formula  symmetry  functional  hole mass (in the ab plane) [m_e]  hole mass (along c) [m_e]
CdClF  R-3m, no. 166  r²SCAN+rVV10  2.2  19